DFT results

crystal  symmetry  case  theory  remark  enthalpy of formation [eV/atom]  measured
ordered Y3Zn0.5Cd0.5N  P4/mmm  1/1 SL  WC  doubtful: it includes the strain energy of another functional's geometry  -0.89  -
MoP2  Cmc21  -  PET-OMAD-S (machine-learned potential)  -  -0.63  -
HfS2  P63/mmc  -  LDA  doubtful: it includes the strain energy of another functional's geometry  -1.48  -
TiNbCo2Cu2  P-3m1  -  PBEsol  -  -0.03  -
W2CoNi  I4/mmm  -  HSE06  doubtful: it includes the strain energy of another functional's geometry  0.17  -
K2Ga2O2TeS  Pmm2  2 + 2 superlattice  r²SCAN  -  -1.23  -
Cu2C2N2SeS  Pm  3 + 3 superlattice  HSE06  -  0.16  -
HfZrTiRuN4  P2/m  1/1 SL  LDA  doubtful: it includes the strain energy of another functional's geometry  -1.48  -
FeB-type TiSi  Pnma  -  SCAN  doubtful: it includes the strain energy of another functional's geometry  -0.78  formation enthalpy = -164.6 kJ/mol (298 K)
Ti6AgAu  Pm-3  1 + 1 superlattice  AM05  doubtful: it includes the strain energy of another functional's geometry  -0.22  -
RuAl2  Pnma  -  r²SCAN  -  -0.68  -
Zr2Fe3W  R-3m  -  r²SCAN+rVV10  -  -0.07  -
Fe3Pd2Pt2Ni  I4mm  1/1 SL  PBEsol  -  -0.12  -
BaNiRuGe2  I-4m2  -  TM  doubtful: it includes the strain energy of another functional's geometry  -0.48  -
WNi4  Immm  -  MACE-MPA-0 (machine-learned potential)  -  -0.01  -
LiPd2  Fd-3m  -  HSE06  doubtful: it includes the strain energy of another functional's geometry  -0.29  -